PET-OMat-S (machine-learned potential) predicts that Ni<sub>7</sub>PdPtFe<sub>3</sub> in Fmmm (Fmmm ordering, 80% unlike pairs) has an energy of formation of -0.1 eV per atom.
RPA@r2SCAN predicts that CoInS<sub>2</sub> in R-3m (remark: doubtful: it includes the strain energy of another functional's geometry) has an energy of formation of -0.4 eV per atom.
AM05 gives YAgTe2 in P-3m1 an energy of formation of -0.9 eV per atom.
MS2 gives RhCaO<sub>6</sub>Br in P312 an energy of formation of -1.0 eV per atom.